[GGA-PBE] hexagonal CsMgCl3 (space group P63/mmc), -0.75% uniaxial strain along [0001]: m_e* = 0.38 mₑ
[GGA-PBE] ScBN2 (space group R3m, rhombohedral): m_e* = 1.25 mₑ